Calculated properties

When Ce4As3 [I-43d, No. 220] is calculated with r²SCAN+rVV10, the nearest neighbours (Ce–As) is 3.00 Å. We ran DFT-r2SCAN on SnRhCuS4 [Imma, No. 74] and found that its nearest neighbours (Cu–S) is 2.30 Å, its nearest neighbours (Rh–S) is 2.39 Å and its nearest neighbours (Sn–S) is 2.53 Å. When ZrBa2O4 [Pbam, No. 55] is calculated with DFT-r2SCAN, the nearest neighbours (Zr–O) is 2.07 Å and the nearest neighbours (Ba–O) is 2.63 Å. We ran DFT-r2SCAN on Sr2ScIrO6 [C2/m] and found that its nearest neighbours (Ir–O) is 1.95 Å, its nearest neighbours (Sc–O) is 2.07 Å and its nearest neighbours (Sr–O) is 2.56 Å.